Calculated properties

[r2SCAN+U] strontium titanium niobium oxide SrTi₂Nb₂O₆ (space group P4/mmm, No. 123): Ti NQCC (absolute value) = 32.0 MHz, highest NQR transition frequency for Ti = 6.86 MHz, principal component of the electric field gradient at the niobium site = -5.75 ×10²¹ V/m², niobium electric field gradient (EFG) asymmetry parameter = 0.38, Nb NQCC (absolute value) = 44.5 MHz, highest NQR transition frequency for Nb = 7.32 MHz
[r2SCAN] scandium aluminum nitride Sc₃AlN₂ (space group P6₃/mmc, No. 194): N NQCC (absolute value) = 0.209 MHz, highest NQR transition frequency for N = 0.157 MHz
[r2SCAN] intermetallic Ca₂PdAg₆ (space group C2/m, No. 12): Pd NQCC (absolute value) = 247 MHz, highest NQR transition frequency for Pd = 69.4 MHz
[r2SCAN+rVV10] C₄H₄N₂OS (space group P2₁/c, No. 14): S NQCC (absolute value) = 31.3 MHz, highest NQR transition frequency for S = 17.6 MHz